{"compound": "β-Si3N4(0001) with 6.0 OH and 6.0 NH per nm², carrying the product of Mo(CO)6 → Mo(CO)5* + CO", "system": "reaction Mo(CO)5* + H2 → Mo(CO)4(H2)* + CO, surface cell area 1.50 nm²", "method": "r²SCAN+rVV10", "remark": "the slab has a lower form", "dTS(Mo–H) of the bond formed in the reaction [angstrom]": 3.11, "dTS(Mo–C) of the bond cleaved in the reaction [angstrom]": 3.37, "lower bound on the imaginary frequency of the transition state [cm^-1]": 83}